Calculated properties

| crystal | space group | system | functional | result | expt. |
|---|---|---|---|---|---|
| orthorhombic digallium tritelluride | Imm2 | - | PBEsol on HSE06 bands+SOC | orientation-averaged electron mobility at 300 K 242.2 cm2/V·s; one-third of the trace of the hole mobility tensor at 300 K 43.10 cm2/V·s | Ga2Te3 (ZnS type, F-43m): electron mobility = 50 cm²/(V s); Ga2Te3 (α, cubic, F-43m): hole mobility = 26 cm²/(V s) |
| alpha-mercuric sulfide | - | [0001] axis strained uniaxially by +1.5% | PBEsol on HSE06 bands+SOC | orientation-averaged electron mobility at 300 K 45.99 cm2/V·s; electron mobility μ$_{e}$ in the loading direction at T = 300 K 62.27 cm2/V·s; electron mobility μ$_{e}$ at 300 K averaged over directions normal to the stress axis 37.84 cm2/V·s | unstrained HgS (trigonal, P3121): electron mobility = 45 cm²/(V s) (300 K, Hall mobility) |